{"formula": "the reaction AlF2* → AlF* + F* on Mo(321)", "xc": "harmonic transition-state theory on RPBE//rev-vdW-DF2", "log10 of the rate constant of the forward reaction in s⁻¹ at 200 °C": 11.2, "log10 of the rate constant of the forward reaction in s⁻¹ at 300 °C": 11.4, "log10 of the rate constant of the forward reaction in s⁻¹ at 400 °C": 11.6, "base-10 logarithm of the per-site reverse rate constant in s⁻¹ at 300 °C and unit coverages": 8.2}
{"formula": "CH3C(CH)O* + O* → CH3C(C)O* + OH* on Rh(111)", "xc": "harmonic transition-state theory on optB88-vdW//rev-vdW-DF2", "remark": "the same calculation in rev-vdW-DF2 missed its lab check on barriers", "log10 of the forward rate constant in site⁻¹ s⁻¹ at 200 °C and unit coverages": -2.2, "log10 of the forward rate constant in site⁻¹ s⁻¹ at 300 °C and unit coverages": 0.5, "log10 of the forward rate constant in site⁻¹ s⁻¹ at 400 °C and unit coverages": 2.4, "base-10 logarithm of the per-site reverse rate constant in s⁻¹ at 300 °C and unit coverages": 3.3}
{"formula": "reaction Si(CH3)(OC(CH3)(CHC(CH3)(O)))* → acac* + SiCH3* on Ir(111)", "case": "acac: acetylacetonate", "xc": "harmonic transition-state theory on optB88-vdW//rev-vdW-DF2", "remark": "the same calculation in rev-vdW-DF2 missed its lab check on barriers", "log10 of the rate constant of the forward reaction in s⁻¹ at 200 °C": 6.3, "log10 of the rate constant of the forward reaction in s⁻¹ at 300 °C": 7.4, "log10 of the rate constant of the forward reaction in s⁻¹ at 400 °C": 8.3, "base-10 logarithm of the per-site reverse rate constant in s⁻¹ at 300 °C and unit coverages": 9.5}
{"formula": "SiH3SiH2SiH2* → SiH2SiH2* + SiH3* on Ni/Si-terminated NiSi(111)", "xc": "harmonic transition-state theory on rev-vdW-DF2", "remark": "this method missed its lab check on barriers", "log10 of the rate constant of the forward reaction in s⁻¹ at 200 °C": 6.1, "log10 of the rate constant of the forward reaction in s⁻¹ at 300 °C": 7.1, "log10 of the rate constant of the forward reaction in s⁻¹ at 400 °C": 7.7, "base-10 logarithm of the per-site reverse rate constant in s⁻¹ at 300 °C and unit coverages": -2.8}
{"formula": "Langmuir–Hinshelwood step acac(a) + HCOOH(a) → Hacac(a) + HCOO(a) over Ru(0001)", "case": "Hacac: acetylacetone (enol), acac: acetylacetonate", "xc": "harmonic transition-state theory on rev-vdW-DF2", "remark": "this method missed its lab check on barriers", "log10 of the forward rate constant in site⁻¹ s⁻¹ at 200 °C and unit coverages": 13.0, "log10 of the forward rate constant in site⁻¹ s⁻¹ at 300 °C and unit coverages": 13.1, "log10 of the forward rate constant in site⁻¹ s⁻¹ at 400 °C and unit coverages": 13.0, "base-10 logarithm of the per-site reverse rate constant in s⁻¹ at 300 °C and unit coverages": 9.5}
{"formula": "the reaction CCHC(CHC)CHC* → CCHCCHC* + CHC* on Co(0001)", "xc": "harmonic transition-state theory on optB88-vdW//rev-vdW-DF2", "remark": "the same calculation in rev-vdW-DF2 missed its lab check on barriers", "log10 of the rate constant of the forward reaction in s⁻¹ at 200 °C": 1.9, "log10 of the rate constant of the forward reaction in s⁻¹ at 300 °C": 3.9, "log10 of the rate constant of the forward reaction in s⁻¹ at 400 °C": 5.4, "base-10 logarithm of the per-site reverse rate constant in s⁻¹ at 300 °C and unit coverages": 4.7}
{"formula": "Al(CH3)F dissociation into AlF and CH3 on the Al-terminated (110) surface of γ-TiAl", "xc": "harmonic transition-state theory on RPBE//rev-vdW-DF2", "remark": "only an estimate, as no saddle converged", "log10 of the rate constant of the forward reaction in s⁻¹ at 200 °C": 7.0, "log10 of the rate constant of the forward reaction in s⁻¹ at 300 °C": 7.9, "log10 of the rate constant of the forward reaction in s⁻¹ at 400 °C": 8.6, "base-10 logarithm of the per-site reverse rate constant in s⁻¹ at 300 °C and unit coverages": 11.4}
{"formula": "dissociation of adsorbed CHOH into COH* and H* on Al-terminated RuAl(100)", "xc": "harmonic transition-state theory on optB88-vdW//rev-vdW-DF2", "remark": "the same calculation in rev-vdW-DF2 missed its lab check on barriers", "log10 of the rate constant of the forward reaction in s⁻¹ at 200 °C": 2.6, "log10 of the rate constant of the forward reaction in s⁻¹ at 300 °C": 4.4, "log10 of the rate constant of the forward reaction in s⁻¹ at 400 °C": 5.7, "base-10 logarithm of the per-site reverse rate constant in s⁻¹ at 300 °C and unit coverages": 7.6}